{"formula": "AsGa₃NP", "sg": "Imm2", "case": "(010) slab, d_slab = 3.7 Å", "xc": "mBEEF", "remark": "doubtful: it includes the strain energy of another functional's geometry", "surface energy γ [J m⁻²]": 0.46}